Calculated properties

* C4H8N2O2Se in P-1, -1% biaxial strain in the (010) plane: DD-r2SCANH calculated band gap E<sub>g</sub> 4.9 eV
* Ir<sub>10</sub>VNb in C2/m: LDA calculated band gap E<sub>g</sub> 0.0 eV
* C<sub>6</sub>H<sub>2</sub>Cl<sub>2</sub>O<sub>4</sub> in P2<sub>1</sub>/c, +2% biaxial strain in the (001) plane, other dimensions held: r2SCAN+D3(BJ) calculated band gap E<sub>g</sub> 1.2 eV
* Cu<sub>3</sub>La<sub>3</sub>Sb<sub>4</sub> in I-43d: PBE0 calculated band gap E<sub>g</sub> 1.1 eV
* Sc<sub>2</sub>GeSe<sub>4</sub> in P1, P1 order with 50% unlike pairs: HSE06 calculated band gap E<sub>g</sub> 1.1 eV
* α-Ta2C in P-3m1, -4.5% biaxial strain in the (10-10) plane: HSEsol calculated band gap E<sub>g</sub> 0.0 eV [measured: unstrained Ta2C (P-3m1): band gap = 0 eV (a metal, no gap)]
* Cr<sub>2</sub>SbTe<sub>6</sub> in P-31m: HSEsol calculated band gap E<sub>g</sub> 0.0 eV
* Cu2ZnSiTe4 in Aem2: HSE06 calculated band gap E<sub>g</sub> 0.0 eV [measured: Cu2ZnSiTe4 (stannite, I-42m): band gap = 1.47 eV (300 K, direct)]